Within rSCAN, sulvanite copper tantalum telluride is found to have a hole conductivity effective mass (directional harmonic mean) of 0.430 m0.
Within PBE, indium aluminum oxide (InAlO₃) [Cm, monoclinic] (remark: doubtful) is found to have a hole conductivity effective mass (directional harmonic mean) of 3.237 m0.
SnGeS₃Se [P1, triclinic] (-1.5% biaxial strain in the (001) plane) was studied in LDA (remark: doubtful), where its hole conductivity effective mass (directional harmonic mean) equals 0.423 m0.
Within PBE, magnesium cadmium tin oxide (MgCdSn₂O₆) [R3, rhombohedral] is found to have a hole conductivity effective mass (directional harmonic mean) of 2.366 m0, an isotropic shear modulus μ (Hill approximation) of 56.50 GPa, a polycrystalline Young's modulus (Hill) of 148.3 GPa, an elastic stiffness constant C11 of 256.0 GPa and an elastic stiffness constant C12 of 119.5 GPa.
Within GFN1-xTB (tight binding), GeSi₉ [I-4, tetragonal] is found to have a hole conductivity effective mass (directional harmonic mean) of 0.280 m0, an isotropic shear modulus μ (Hill approximation) of 45.46 GPa, a polycrystalline Young's modulus (Hill) of 115.2 GPa, an elastic stiffness constant C11 of 134.8 GPa and an elastic stiffness constant C12 of 52.05 GPa.
Within PBE, a sheet of GeSb2STe3 (-3% uniaxial strain in its plane, at right angles to a shortest lattice vector) (remark: doubtful: the k-points may have missed a band edge, or a crossing of bands) is found to have a hole conductivity effective mass (directional harmonic mean) of 0.233 m0.
Within PBE+D3, rutile ZnF2 [P42/mnm] (+3% uniaxial strain along [001]) (remark: doubtful) is found to have a hole conductivity effective mass (directional harmonic mean) of 3.478 m0.
lanthanum indium nitride (LaIn₂N₃) [P-3m1, trigonal] was studied in PBEsol (remark: doubtful), where its hole conductivity effective mass (directional harmonic mean) equals 0.552 m0.
gallium aluminum nitride (Ga₃AlN₄) [Amm2, orthorhombic] (+2% uniaxial strain along [010]) was studied in LDA, where its hole conductivity effective mass (directional harmonic mean) equals 0.450 m0.
Within PBE, indium aluminum phosphide (InAl₅P₆) [P31m, trigonal] is found to have a hole conductivity effective mass (directional harmonic mean) of 0.400 m0, an isotropic shear modulus μ (Hill approximation) of 42.88 GPa, a polycrystalline Young's modulus (Hill) of 108.8 GPa, an elastic stiffness constant C11 of 141.1 GPa and an elastic stiffness constant C12 of 53.57 GPa.
magnesium lead oxide (MgPbO₂) [P4/nmm, tetragonal] was studied in rev-vdW-DF2, where its hole conductivity effective mass (directional harmonic mean) equals 1.074 m0.
magnesium phosphide (Mg₃P₂) [P-3m1, trigonal] was studied in PBE, where its hole conductivity effective mass (directional harmonic mean) equals 0.306 m0.
SnSiO4 [Pc] (-1% biaxial strain in the (001) plane) was studied in PBEsol (remark: doubtful), where its hole conductivity effective mass (directional harmonic mean) equals 7.227 m0.
aluminium niobate (AlNbO₄) [P-4m2, tetragonal] was studied in LDA (remark: doubtful), where its hole conductivity effective mass (directional harmonic mean) equals 1.032 m0.
Within r2SCAN+D3(BJ), Sn₃GeSe₈ [P2/m, monoclinic] (remark: doubtful: the gap is so narrow that the bands may be inverted) is found to have a hole conductivity effective mass (directional harmonic mean) of 0.512 m0.
Rb2Te [P63/mmc] (at 6 GPa) was studied in PBE, where its hole conductivity effective mass (directional harmonic mean) equals 0.369 m0.
indium aluminum nitride (In₃AlN₄) [Pm, monoclinic] (+1.5% biaxial strain in the (100) plane) was studied in optB88-vdW, where its hole conductivity effective mass (directional harmonic mean) equals 0.183 m0.
Within rev-vdW-DF2, strontium bismuth tantalum oxide (Sr₂BiTaO₆) [Pmm2, orthorhombic] (remark: doubtful) is found to have a hole conductivity effective mass (directional harmonic mean) of 1.146 m0.
Within GLLB-SC, magnesium zinc oxide (Mg₅ZnO₆) [P31m, trigonal] is found to have a hole conductivity effective mass (directional harmonic mean) of 1.396 m0.
Within PBE, magnesium cadmium zinc telluride (Mg₃CdZn₂Te₆) [Pm, monoclinic] is found to have a hole conductivity effective mass (directional harmonic mean) of 0.276 m0.
GeTi₃O₈ [R3m, rhombohedral] (+1.2% biaxial strain in the (0001) plane) was studied in LDA (remark: doubtful), where its hole conductivity effective mass (directional harmonic mean) equals 1.429 m0.
Within PBEsol, rubidium lanthanum sulfide (RbLaS₂) [R-3m, rhombohedral] is found to have a hole conductivity effective mass (directional harmonic mean) of 0.747 m0.
Within PBE+D3(BJ), La₃AgSiS₇ [P6₃, hexagonal] (-1% biaxial strain in the (0001) plane) is found to have a hole conductivity effective mass (directional harmonic mean) of 1.168 m0.
SrAl2HfO6 [R32] (at 16 GPa) was studied in mBJ (remark: doubtful), where its hole conductivity effective mass (directional harmonic mean) equals 1.883 m0.
Within AM05, potassium lithium tantalum oxide (KLiTa₂O₆) [R32, rhombohedral] is found to have a hole conductivity effective mass (directional harmonic mean) of 2.156 m0.
Within r2SCAN, beta-silicon nitride (+2.4% uniaxial strain along [1-100]) is found to have a hole conductivity effective mass (directional harmonic mean) of 1.052 m0, a strain-induced change in total energy of 6.419 meV per atom and a tension-positive uniaxial stress of 8.440 GPa.
Within GLLB-SC, half-Heusler TiPtGe [F-43m] is found to have a hole conductivity effective mass (directional harmonic mean) of 0.620 m0.
BZO (BaZrO₃) [I4/m, tetragonal] was studied in LDA+U, where its hole conductivity effective mass (directional harmonic mean) equals 2.165 m0.
Within PBEsol, CsKSn2Cl6 [P4/mmm] is found to have a hole conductivity effective mass (directional harmonic mean) of 0.059 m0.
Within PBE, InAsF4 [Cmmm] (remark: doubtful) is found to have a hole conductivity effective mass (directional harmonic mean) of 1.352 m0.
SrIn2TiO6 [R32] (on the lattice of SrLa2TiO6) was studied in BLYP, where its hole conductivity effective mass (directional harmonic mean) equals 0.772 m0.
CaFCl [P4/nmm, tetragonal] (-1.5% biaxial strain in the (001) plane) was studied in LDA (remark: doubtful), where its hole conductivity effective mass (directional harmonic mean) equals 1.491 m0.